Simulation summary

N₃Ta₄ (I4/mmm, no. 139), tin substituting for nitrogen, NaCl-type lattice with ordered vacancies, most favourable of the nonequivalent sites | RPBE on r2SCAN geometries (remark: not checked against measurements) | heat of solution of tin (references: bulk Sn, N₂): 9.55 eV
trimolybdenum silicide (Mo₃Si) (Pm3̄n, no. 223), beryllium substituting for silicon | RPBE on r2SCAN geometries (remark: not checked against measurements) | Be impurity formation energy, referenced to bulk Be and bulk Si: 0.84 eV
divanadium nitride (V₂N) (P3̄1m, no. 162), zirconium substituting for vanadium, rich limits from the elemental reference phases or the onset of spontaneous vacancy formation, neglecting secondary compound phases | optB86b-vdW on r2SCAN geometries (remark: not checked against measurements) | defect formation energy of dissolved Zr, V-rich chemical potentials, bulk Zr reference: 0.53 eV | defect formation energy of dissolved Zr, N-rich chemical potentials, bulk Zr reference: -1.11 eV
titanium(IV) carbide (TiC) (Fm3̄m, no. 225), hafnium substituting for titanium, rich limits from the elemental reference phases or the onset of spontaneous vacancy formation, neglecting secondary compound phases | RPBE on r2SCAN geometries (remark: not checked against measurements) | defect formation energy of dissolved Hf, Ti-rich chemical potentials, bulk Hf reference: -1.00 eV | defect formation energy of dissolved Hf, C-rich chemical potentials, bulk Hf reference: -1.50 eV
hafnium(IV) carbide (HfC) (Fm3̄m, no. 225), indium substituting for carbon | RPBE on r2SCAN geometries (remark: not checked against measurements) | heat of solution of indium (references: bulk In, diamond-phase carbon): 6.60 eV
amorphous TiSi₂O₆ with one added Mo atom, charge state +3, E_F at midgap, averaged over the lowest-energy site of each cell | r2SCAN+rVV10 on r2SCAN geometries (remark: not checked against measurements; a learned potential made the glass) | solution energy referenced to bulk Mo: 0.99 eV | solution energy relative to a free molybdenum atom: -5.00 eV
amorphous-phase GeS₂, one Ne atom, lowest-energy site in one cell, centered 3.22 Å from the nearest atom of the pristine glass, shortest contact Ne–S 3.23 Å | r2SCAN on r2SCAN+rVV10 geometries (remark: not checked against measurements; a learned potential made the glass; a lower site may be missing) | gas insertion energy E_ins (w.r.t. the free gas, negative for binding): -0.05 eV
amorphous Ta₃₉Al₁₄N₄₇ with one added Si atom, initially placed in the largest voids and relaxed, averaged over sites | DFT (r2SCAN) (remark: not checked against measurements; a learned potential made the glass) | solution energy referenced to bulk Si: 1.69 eV
Al₃Ru₂ (I4/mmm, no. 139), boron interstitial, most favorable B site, 2 Al + 4 Ru coordination, μ_B = μ(α-rhombohedral B) | PBEsol on rescaled r2SCAN geometries (remark: not checked against measurements) | solution energy without ZPE correction: 0.91 eV
AlMo₃ (Pm3̄n, no. 223), carbon interstitial, ground-state configuration, C adjacent to 4 Mo and 2 Al, for CH₄ reacting to give dissolved C and free H₂ | DFT (r2SCAN) (remark: not checked against measurements) | solution energy without ZPE correction: 3.92 eV | heat of solution with zero-point correction: 3.35 eV
trinickel aluminide (Ni₃Al) (Pm3̄m, no. 221), I bound to the Ni vacancy, I coordinated by 11 Ni and 1 Al, one Al displaced from its site onto the Ni sublattice, vacancy formation energy included, I referenced to I2 gas and removed Ni to elemental Ni | PBEsol on rescaled r2SCAN geometries (remark: not checked against measurements; run without spin, though r2SCAN would give the crystal moments) | solution energy without ZPE correction: 2.38 eV | ZPE-corrected solution energy (ZPE from r2SCAN): 2.40 eV
tantalum(III) nitride (TaN) (P6̄2m, no. 189), gold interstitial | RPBE on r2SCAN geometries (remark: not checked against measurements; may not be converged with the cell's size; it pushes an atom of N off its site) | solution energy of Au relative to bulk Au: 9.05 eV
RhAl (Pm-3m), I trapped at a vacancy of Al, I next to 8 Rh and 6 Al, including the vacancy's formation, I taken from HI with release of H2, removed Al referred to the pure element | DFT (r2SCAN) (remark: not checked against measurements) | solution energy without ZPE correction: 7.25 eV | heat of solution with zero-point correction: 7.27 eV
hafnium diboride (HfB₂) (P6/mmm, no. 191), rhodium substituting for hafnium, rich limits from the elemental reference phases or the onset of spontaneous vacancy formation, neglecting secondary compound phases | RPBE on r2SCAN geometries (remark: not checked against measurements; may not be converged with the cell's size) | defect formation energy of dissolved Rh, Hf-rich chemical potentials, bulk Rh reference: 4.47 eV | defect formation energy of dissolved Rh, B-rich chemical potentials, bulk Rh reference: 1.54 eV
ruthenium monosilicide (RuSi) (Pm3̄m, no. 221), lanthanum substituting for silicon | optB86b-vdW on r2SCAN geometries (remark: not checked against measurements) | La impurity formation energy, referenced to bulk La and bulk Si: 2.80 eV
an extra In atom in amorphous WO3, charge +3, Fermi level at mid-gap, mean over cells' lowest sites | DD-PBE0 on r2SCAN geometries (remark: not checked against measurements; a learned potential made the glass; the glass settled further in some cells) | solution energy relative to a free indium atom: -8.50 eV
NbAl3 (I4/mmm), Ta on Al's site, the lowest of the inequivalent sites, rich limits set by the pure elements or spontaneous vacancies, ignoring other compounds | RPBE on r2SCAN geometries (remark: not checked against measurements) | defect formation energy of dissolved Ta, Nb-rich chemical potentials, bulk Ta reference: 0.74 eV | defect formation energy of dissolved Ta, Al-rich chemical potentials, bulk Ta reference: 1.30 eV
nickel disilicide (NiSi₂) (Fm3̄m, no. 225), manganese substituting for silicon | DFT (r2SCAN) (remark: not checked against measurements) | Mn impurity formation energy, referenced to bulk Mn and bulk Si: -0.71 eV
niobium(III) nitride (NbN) (P6̄m2, no. 187), O bound to the N vacancy, O coordinated by 6 Nb and 2 N, vacancy formation energy included, O from H₂O releasing H₂, removed N referenced to elemental N | PBEsol on rescaled r2SCAN geometries (remark: not checked against measurements) | solution energy without ZPE correction: 1.57 eV | ZPE-corrected solution energy (ZPE from r2SCAN): 1.35 eV
iridium(IV) oxide (IrO₂) (P4₂/mnm, no. 136), titanium interstitial | optB86b-vdW on r2SCAN geometries (remark: not checked against measurements) | solution energy of Ti relative to bulk Ti: -1.72 eV
IrAl (Pm-3m), interstitial I, most stable site, I next to 2 Al and 4 Ir, host Al displaced off the lattice sites, I taken from I2 gas | RPBE on rescaled r2SCAN geometries (remark: not checked against measurements; the real crystal is probably full of vacancies, unlike this ideal one; the small cell strains the interstitial, raising its energy) | solution energy without ZPE correction: 12.97 eV | ZPE-corrected solution energy (ZPE from r2SCAN): 13.01 eV
dinickel silicide (Ni₂Si) (Pnma, no. 62), rhodium interstitial | optB86b-vdW on r2SCAN geometries (remark: not checked against measurements; it pushes an atom of Ni off its site) | solution energy of Rh relative to bulk Rh: 2.51 eV
amorphous-phase In₂O₃, one H2O molecule, lowest-energy site in one cell, centered 1 Å from the nearest atom of the pristine glass, shortest contact H–O 1.32 Å | PBE0-D3(BJ) on r2SCAN+rVV10 geometries (remark: not checked against measurements; a learned potential made the glass; bonds of the glass change; for the intact gas, which may also react with the glass) | gas insertion energy E_ins (w.r.t. the free gas, negative for binding): -0.26 eV
trinickel silicide (Ni₃Si) (Pm3̄m, no. 221), iridium substituting for nickel, rich limits from the elemental reference phases or the onset of spontaneous vacancy formation, neglecting secondary compound phases | RPBE on r2SCAN geometries (remark: not checked against measurements) | defect formation energy of dissolved Ir, Ni-rich chemical potentials, bulk Ir reference: 0.33 eV | defect formation energy of dissolved Ir, Si-rich chemical potentials, bulk Ir reference: -0.24 eV